Calculated properties

With DFT-r2SCAN, we obtain for Ca4IrAu (C2/c) a ⟨V_Bader⟩(Ca) of 18.1 Å³, a ⟨V_Bader⟩(Ir) of 41.3 Å³ and a ⟨V_Bader⟩(Au) of 54.8 Å³.

With DFT-r2SCAN, we obtain for BaInSn (P6_3/mmc) a ⟨V_Bader⟩(Ba) of 30.2 Å³, a ⟨V_Bader⟩(In) of 32.2 Å³ and a ⟨V_Bader⟩(Sn) of 42.6 Å³.

Calculations on YSc5 (Cm) with DFT-r2SCAN yield a ⟨V_Bader⟩(Y) of 26.6 Å³ and a ⟨V_Bader⟩(Sc) of 25.2 Å³.

With DFT-r2SCAN, we obtain for Tl2CeCu2S4 (C2/m) a ⟨V_Bader⟩(Tl) of 29.9 Å³, a ⟨V_Bader⟩(Ce) of 18.2 Å³, a ⟨V_Bader⟩(Cu) of 12.7 Å³ and a ⟨V_Bader⟩(S) of 25.8 Å³.

Calculations on Ba3Sn2As4 (C2/c) with r2SCAN+rVV10 yield a ⟨V_Bader⟩(Ba) of 29.6 Å³, a ⟨V_Bader⟩(Sn) of 26.0 Å³ and a ⟨V_Bader⟩(As) of 40.0 Å³.

With DFT-r2SCAN, we obtain for VW2Ir9 (P4/mmm) a ⟨V_Bader⟩(V) of 8.8 Å³, a ⟨V_Bader⟩(W) of 11.9 Å³ and a ⟨V_Bader⟩(Ir) of 15.5 Å³.

With r2SCAN+rVV10, we obtain for RbScSnTe3 (P2_1/m) a ⟨V_Bader⟩(Rb) of 29.8 Å³, a ⟨V_Bader⟩(Sc) of 12.0 Å³, a ⟨V_Bader⟩(Sn) of 26.9 Å³ and a ⟨V_Bader⟩(Te) of 46.9 Å³.

Calculations on CuAmBr6 (C2/m) with r2SCAN+U+rVV10 yield a ⟨V_Bader⟩(Cu) of 12.0 Å³, a ⟨V_Bader⟩(Am) of 19.6 Å³ and a ⟨V_Bader⟩(Br) of 34.8 Å³.

Calculations on Pd3Sn2 (Ibam) with DFT-r2SCAN yield a ⟨V_Bader⟩(Pd) of 18.4 Å³ and a ⟨V_Bader⟩(Sn) of 19.2 Å³.

With r2SCAN+U, we obtain for Rb2Sr2NpO6 (C2/m) a ⟨V_Bader⟩(Rb) of 26.7 Å³, a ⟨V_Bader⟩(Sr) of 17.6 Å³, a ⟨V_Bader⟩(Np) of 14.3 Å³ and a ⟨V_Bader⟩(O) of 17.7 Å³.

Calculations on PdTi2S4 (Fd-3m) with DFT-r2SCAN yield a ⟨V_Bader⟩(Pd) of 19.7 Å³, a ⟨V_Bader⟩(Ti) of 9.2 Å³ and a ⟨V_Bader⟩(S) of 22.8 Å³.

Calculations on Sr6CuAg (P-31c) with DFT-r2SCAN yield a ⟨V_Bader⟩(Sr) of 38.6 Å³, a ⟨V_Bader⟩(Cu) of 67.8 Å³ and a ⟨V_Bader⟩(Ag) of 68.3 Å³.

Calculations on TiRhIn5 (P4/mmm) with DFT-r2SCAN yield a ⟨V_Bader⟩(Ti) of 13.8 Å³, a ⟨V_Bader⟩(Rh) of 20.7 Å³ and a ⟨V_Bader⟩(In) of 22.4 Å³.

With DFT-r2SCAN, we obtain for Sr7Ru4O19 (C2/m) a ⟨V_Bader⟩(Sr) of 15.7 Å³, a ⟨V_Bader⟩(Ru) of 9.2 Å³ and a ⟨V_Bader⟩(O) of 12.6 Å³.

Calculations on ScCo3Ge2 (P6/mmm) with DFT-r2SCAN yield a ⟨V_Bader⟩(Sc) of 11.4 Å³, a ⟨V_Bader⟩(Co) of 13.7 Å³ and a ⟨V_Bader⟩(Ge) of 14.8 Å³.

With r2SCAN+rVV10, we obtain for C14H10BrMnN2O3S (P-1) a ⟨V_Bader⟩(Br) of 39.5 Å³.

With DFT-r2SCAN, we obtain for Rh3PdB2 (Pm) a ⟨V_Bader⟩(Rh) of 15.0 Å³, a ⟨V_Bader⟩(Pd) of 15.0 Å³ and a ⟨V_Bader⟩(B) of 6.3 Å³.

Calculations on RbTlNiBr6 (P312) with r2SCAN+U+rVV10 yield a ⟨V_Bader⟩(Rb) of 29.3 Å³, a ⟨V_Bader⟩(Tl) of 19.5 Å³, a ⟨V_Bader⟩(Ni) of 11.2 Å³ and a ⟨V_Bader⟩(Br) of 37.7 Å³.

Calculations on ScFeGe (P-62m) with DFT-r2SCAN yield a ⟨V_Bader⟩(Sc) of 11.2 Å³, a ⟨V_Bader⟩(Fe) of 14.9 Å³ and a ⟨V_Bader⟩(Ge) of 23.0 Å³.

Calculations on YNiO3 (R-3c) with r2SCAN+U yield a ⟨V_Bader⟩(Y) of 12.2 Å³, a ⟨V_Bader⟩(Ni) of 7.1 Å³ and a ⟨V_Bader⟩(O) of 11.1 Å³.

Calculations on C24H28B2N16O2Sr (P-1) with r2SCAN+rVV10 yield a ⟨V_Bader⟩(Sr) of 18.4 Å³, a ⟨V_Bader⟩(B) of 1.4 Å³, a ⟨V_Bader⟩(C) of 10.3 Å³, a ⟨V_Bader⟩(O) of 21.1 Å³, a ⟨V_Bader⟩(N) of 14.4 Å³ and a ⟨V_Bader⟩(H) of 5.8 Å³.

Calculations on Y2IrGe2 (P4/mbm) with DFT-r2SCAN yield a ⟨V_Bader⟩(Y) of 15.4 Å³, a ⟨V_Bader⟩(Ir) of 26.7 Å³ and a ⟨V_Bader⟩(Ge) of 20.6 Å³.

Calculations on Fe3W4N8 (C2/m) with DFT-r2SCAN yield a ⟨V_Bader⟩(Fe) of 8.6 Å³, a ⟨V_Bader⟩(W) of 10.5 Å³ and a ⟨V_Bader⟩(N) of 10.7 Å³.

Calculations on Au7GaAl2 (C2/c) with DFT-r2SCAN yield a ⟨V_Bader⟩(Au) of 21.4 Å³, a ⟨V_Bader⟩(Ga) of 11.9 Å³ and a ⟨V_Bader⟩(Al) of 6.5 Å³.

Calculations on Zr4GeC2Sb (P-6m2) with DFT-r2SCAN yield a ⟨V_Bader⟩(Zr) of 13.7 Å³, a ⟨V_Bader⟩(Ge) of 25.0 Å³, a ⟨V_Bader⟩(C) of 15.1 Å³ and a ⟨V_Bader⟩(Sb) of 28.1 Å³.

With r2SCAN+rVV10, we obtain for TlGaHfBr6 (P-31c) a ⟨V_Bader⟩(Tl) of 32.9 Å³, a ⟨V_Bader⟩(Ga) of 23.5 Å³, a ⟨V_Bader⟩(Hf) of 12.6 Å³ and a ⟨V_Bader⟩(Br) of 39.3 Å³.

Calculations on MnAu3Zn2 (P4/mmm) with DFT-r2SCAN yield a ⟨V_Bader⟩(Mn) of 11.2 Å³, a ⟨V_Bader⟩(Au) of 20.5 Å³ and a ⟨V_Bader⟩(Zn) of 11.4 Å³.

With DFT-r2SCAN, we obtain for CaAu2Zn2Ga2 (R-3m) a ⟨V_Bader⟩(Ca) of 14.1 Å³, a ⟨V_Bader⟩(Au) of 26.6 Å³, a ⟨V_Bader⟩(Zn) of 14.8 Å³ and a ⟨V_Bader⟩(Ga) of 18.8 Å³.

Calculations on Ti4NbSiSb2 (I4/mcm) with DFT-r2SCAN yield a ⟨V_Bader⟩(Ti) of 11.9 Å³, a ⟨V_Bader⟩(Nb) of 17.7 Å³, a ⟨V_Bader⟩(Si) of 20.5 Å³ and a ⟨V_Bader⟩(Sb) of 27.1 Å³.

With DFT-r2SCAN, we obtain for HfPt2Zn2 (Fddd) a ⟨V_Bader⟩(Hf) of 13.0 Å³, a ⟨V_Bader⟩(Pt) of 21.7 Å³ and a ⟨V_Bader⟩(Zn) of 12.8 Å³.

Calculations on Ca3SiO (Pnma) with DFT-r2SCAN yield a ⟨V_Bader⟩(Ca) of 14.1 Å³, a ⟨V_Bader⟩(Si) of 46.3 Å³ and a ⟨V_Bader⟩(O) of 15.2 Å³.

Calculations on K3MgTi7O16 (P1) with r2SCAN+U yield a ⟨V_Bader⟩(K) of 20.9 Å³, a ⟨V_Bader⟩(Mg) of 4.6 Å³, a ⟨V_Bader⟩(Ti) of 7.2 Å³ and a ⟨V_Bader⟩(O) of 15.1 Å³.